With DFT-r2SCAN, we obtain for C3V4 in I4/mmm an energy of formation of -0.5 eV per atom.

With DFT-r2SCAN, we obtain for HfN2Zn in I-42d (nonmagnetic calculation) an energy of formation of -1.1 eV per atom.

Calculations on BaIrTe3 in C2/c with DFT-r2SCAN yield an energy of formation of -0.9 eV per atom.

With DFT-r2SCAN, we obtain for CaIr5Si3 in P4/mmm an energy of formation of -0.6 eV per atom.